Task: estimate the r²SCAN result for Mo3Si [#223] (Cr3Si-type, (001)[010] shear, other stress components relaxed) (remark: past the first instability in r2SCAN).
Answer: relative volume change at 31.5% shear strain 4.0 %, relative volume change at 35% shear strain 5.0 %, relative volume change at 38.5% shear strain 6.1 % and relative volume change at 42% shear strain 7.5 %

Task: estimate the B3LYP-D4/C-PCM result for the third transition state in the aqueous cleavage of the Sn-O bond of Sn(OH)F2-OSn(OH)3 (a cluster model of SnO2) by HF2⁻ (3 further explicit waters, etchant at 1 mol/L, a path on which the metal first binds the new group; at this point: Sn-O forms and Sn-O breaks).
Answer: Sn–O distance to the leaving group 2.559 angstrom, magnitude of the imaginary wavenumber 76 cm-1, bond-forming Sn–O distance 2.359 angstrom and angle between the forming bond and the leaving-group bond 61 °

Q: What does HSE06 give for Zr substituting for Al near the a-ZrO2/a-Al2O3 interface (z = 2.0 Å into a-Al2O3 (z = 0 at interface 1), bonding neighbors: 5 O) (remark: one site in one model)?
A: The total spin moment in charge state +1 is 0.00 μ_B, the shortest interatomic distance from the Zr atom to a bonded neighbour, O, charge state +1 is 1.859 angstrom and the partial charge of the zirconium atom from intrinsic atomic orbitals, charge state +1 is 1.64 e.

Q: What does r²SCAN give for heavily manganese-doped SiGe (F-43m, 1.5×10²¹ dopant atoms/cm³ on 6.25% of the germanium sites) (ordered alloy supercell, periodic charge-neutral doping, pristine r2SCAN lattice constants, SOC not included) (remark: not checked against measurements; its carriers are neither clearly free nor bound)?
A: The CBM-referenced L-valley energy of the dopant-free host is 0.421 eV.

Task: estimate the r2SCAN on HSE06 geometries result for the Y_{Hf}-F_{O} complex in zircon-type HfO4Si (charge -1, spin 1/2, about Cs symmetry, nucleus: Si with 3 O at 1.63 to 1.64 Å and 1 F at 1.95 Å, with the most spin) (remark: this charge is never the stable one).
Answer: N↑ − N↓ in the atom's Voronoi cell 0.410 electrons

Q: What does optB88-vdW//rev-vdW-DF2 give for the reaction NH3* → NH2* + H* on Ru(10-15) precovered with 1.2 DMPD per nm² (1.69 nm² cell, dmpd: 2,4-dimethylpentadienyl) (remark: the same calculation in rev-vdW-DF2 missed its lab check on clean surfaces' barriers; the clean surface's cell may differ in width)?
A: The transition-state energy relative to that on the clean surface, both referenced to the gas phase is 0.22 eV.

Q: What does r2SCAN on HSE06 geometries give for Co on Al's site in α-Al2O3 [R-3c] (charge -2, spin 1, about C3 symmetry, nucleus: O with 3 Al at 1.77 to 1.87 Å and 1 Co at 2.04 Å, 2.04 Å from the atom with the most spin, mean of 3 alike)?
A: The electric quadrupole interaction constant eQV_zz/h of O-17 is 2.14 MHz and the N↑ − N↓ in the atom's Voronoi cell is 0.018 electrons.

Task: estimate the PBEsol result for the band of the wag of BH2 bonded to two Ge (one mode per cell) at the reacting site after the step BH3(g) → BH2* + H* (at the two atoms of one dimer (bare Ge and bare Ge)) on clean Ge(001)-2×1 (2.6 nm² cell) (remark: other bonds also changed, which the equation doesn't show; the product may have lower forms).
Answer: harmonic vibrational frequency 714 cm-1

Task: estimate the PBEsol on r2SCAN geometries result for a single Sc interstitial in amorphous sp² BN (q = +1, midgap Fermi level, mean over the most stable site in each supercell) (remark: not checked against measurements; the glass is a bond-switching model; the guest binds to a flaw of the glass in some cells; an electronic state is unsure; the glass settled further in some cells).
Answer: formation energy in the Sc-rich limit (bulk Sc reference) -3.77 eV and solution energy referenced to the isolated Sc atom -8.30 eV

Task: estimate the rev-vdW-DF2 with HSE06 band edges result for an I_{P} center in zinc-blende GaP [#216] (each chemical potential set to the energy per atom of the pure element) (remark: not converged with the cell's size; not checked against measurements).
Answer: defect formation energy E^f for a mid-gap Fermi level 2.56 eV and preferred defect charge q with the electron chemical potential at mid-gap 2 e

Q: What does HSE06-D3(BJ)//r2SCAN+rVV10 give for the etch step (*N)2SiF2 + HF(g) → (*N)SiF3 + *NH (HF breaking the Si-N back bond; once the site has reacted with 1 HF) on β-Si3N4(10-10) with 4.5 NH2 and 4.5 NH per nm² (1.32 nm² cell) (remark: r2SCAN+rVV10 missed its lab check on barriers)?
A: The E(TS) − E(adsorbed reactants) is 1.98 eV, the transition-state energy relative to the separated reactants is 1.11 eV and the energy barrier for the reverse reaction is 2.15 eV.

Task: estimate the PBEsol result for S substituting for Mo at the coincidence interface of tetragonal MoSi2(110) with TiN(001) (one solute atom per 1.06 nm², matched at 6:12 surface cells, rotated by 1.7°, TiN strained by 2.7% and -3.8%) (remark: not checked against measurements; an idealized interface, with no sites tried inside the TiN; the solute relaxes over 1 Å off that site).
Answer: E_seg at the most stable segregation site, relative to a substitutional site in bulk MoSi2 (negative if bound) -3.66 eV

Task: estimate the r2SCAN with semicore states result for a Ga atom (bonded to 4 O at 1.84 to 1.89 Å) (the higher in coupling of 2 such) in a-Ga2O3 (no defects, quench #7) (remark: such values missed their lab check; a learned potential made the glass).
Answer: ⁷¹Ga quadrupolar coupling constant C_Q 22.2 MHz

Task: estimate the TASK result for substitutional N on an O site with added H near the amorphous Al2O3/amorphous InGaZn4O7 interface (within non-crystalline InGaZn4O7, 2.2 Å from interface no. 1) (remark: one site in one model; the glass itself may hold the carrier; the passivant doesn't stay bonded at the defect; includes a wider rearrangement of the stack; an unsure charge correction; its depth differs with its charge; the same calculation in HSE06 missed its lab check).
Answer: (+6/+5) charge transition level above the VBM of amorphous InGaZn4O7 0.29 eV

Task: estimate the DD-PBE0 result for oxygen vacancy in amorphous In–Sn–Zn–O (In:Sn:Zn = 4:1:1) (21 sites able to capture electrons sampled, EF − E_CBM = 0) (remark: a learned potential made the glass; not checked against measurements).
Answer: proportion of sites with a stable charge of +2 90 % and proportion of sites with a stable charge of 0 10 %

Q: What does HSE06 on r2SCAN geometries give for a Ga atom (bonded to 5 O and 1 H; to 5 O without the defect; 2.11 Å from the defect) at an O vacancy with one H 4.3 Å away (charge +1; as H on metal; the missing O was bonded to 1 In and 2 Ga; the metals nearest to the vacant site are Ga at 1.9 Å, In at 2.0 Å, Ga at 2.3 Å, In at 2.9 Å and Ga at 3.5 Å) in amorphous In-Ga oxide (In:Ga = 1:2) (remark: such values missed their lab check; a learned potential made the glass)?
A: The ⁷¹Ga quadrupolar coupling constant C_Q is -20.7 MHz.

Q: What does optB86b-vdW give for a parallel-stacked WSi2N4 bilayer at the 50% point between AbBcBbA BcCaCcB and AbBcBbA CaAbAaC (compressive normal stress of 4 GPa across the layers, letters run bottom to top, capital letters denote anions) (remark: not checked against measurements)?
A: The energy (enthalpy) relative to AbBcBbA BcCaCcB stacking is 25.86 meV per unit cell and the vdW gap d_vdW (atomic plane to atomic plane) is 2.792 angstrom.

Q: What does r2SCAN+rVV10 give for the band of the skeletal bend at C bonded to Ni, O and Rh (mixed with the antisymmetric Ni-C stretch of C bonded to Ni, O and Rh; the lower in wavenumber of 2 such; one mode per cell) at the reacting site after the step Ni(CO)4 → Ni(CO)3* + CO* on clean (111) surface of rhodium (1.0 nm² per periodic cell) (remark: the product may have lower forms)?
A: The contribution of the assigned motion to the band is 37 %.

Task: estimate the RPBE//rev-vdW-DF2 result for the reaction Zr(CH3)* → Zr* + CH3* on Al-terminated D023-ZrAl3(110) (remark: this method puts whole depositions too far uphill).
Answer: reaction energy for separately adsorbed reactants and products 0.43 eV

Task: estimate the r²SCAN result for vacancy-mediated tungsten diffusion in NTa [#189] (substituting for Ta, as a complex with a vacant Ta site) (remark: not checked against measurements; may not be converged with the cell's size).
Answer: impurity–vacancy binding energy (positive if attractive) 0.46 eV

Q: What does PBEsol + harmonic transition-state theory on rescaled r2SCAN geometries and vibrations give for a single F atom inserted into amorphous Ti42C17N41 (averaged over cells, tunneling neglected) (remark: not checked against measurements; a site's energy may be too low, if the glass itself settled; a cell of the glass isn't fully settled; the settled glass's own saddles weren't calculated, which makes the barrier unsure; a most stable site has a host atom moved to another place, and a lower one may have been missed; the glass itself settled at a site, which makes this unsure; for H in metallic glasses such barriers are mostly above the measured ones; a learned potential made the glass; may be off by several orders of magnitude)?
A: The log10 of the diffusion coefficient in m²/s at 25 °C is -53.2, the log10 of the diffusion coefficient in m²/s at 100 °C is -43.9 and the log10 of the diffusion coefficient in m²/s at 400 °C is -27.4.

Q: What does HSE06 give for the H_{i}-Sc_{Hf} complex in monoclinic HfO2 [#14] (lowest-energy configuration for each charge state) (remark: not checked against measurements)?
A: The charge-state transition level (+/0) referenced to the VBM is 0.35 eV, the pressure coefficient of ε(+1/0) − EV is -7 meV/GPa and the pressure coefficient of EC − ε(+1/0) is 7 meV/GPa.

Task: estimate the rev-vdW-DF2 result for an ordered monolayer of the aminosilane C16H37NSi (O-H* + R-SiMe2(NMe2) → O-SiMe2R* + HNMe2, R = dodecyl) on Si(111), with one OH on each top Si atom (3.13 molecules per nm², 2 per cell) (remark: this kind of calculation missed its lab check; includes a rearrangement of the surface).
Answer: monolayer thickness (top atom of the uncoated surface to top atom of the molecules, excluding H) 11.6 angstrom

Task: estimate the PBE0-D3(BJ) result for the gas-phase reaction CH3CH2NCH2 → CH2NCH2 + CH3 (remark: not checked against measurements).
Answer: reaction enthalpy at 298 K 310.7 kJ/mol and molar reaction entropy at 298 K, 1 bar 153 J/(mol K)